Computed values

Crystal  Symmetry  Theory  Mean distance from V to its 8 nearest neighbours [Å]  Mean distance from Cr to its 8 nearest neighbours [Å]
VCr5W2  C2  DFT-r2SCAN  2.557  2.541